DFT-r2SCAN predicts that a Fe atom occupying a Ta lattice site (FeTa) in ferroelectric lithium tantalate has a m_loc(Fe), q = -2, PAW-sphere projection of 4.11 μB and a m_loc(Fe), q = -3, PAW-sphere projection of 3.63 μB.